non-polar orthorhombic (Pbcn) HfO2 with Sn on 3.12% of the cation sites (stress-free, one quasi-random Hf31SnO64 cell) was studied in r²SCAN+rVV10 (remark: not checked against measurements), where its shortest edge length of the pseudo-cubic unit cell equals 4.898 angstrom, its middle pseudocubic lattice parameter equals 5.203 angstrom and its largest pseudocubic lattice parameter equals 5.712 angstrom.